Simulation summary

r²SCAN predicts that the (101) surface plane of La₃B₂N₄ (space group Immm) has an E_vac − E_F of 2.4 eV.
r²SCAN predicts that the (118) surface plane of Ga₂Hf (space group I4₁/amd) has an E_vac − E_F of 4.2 eV.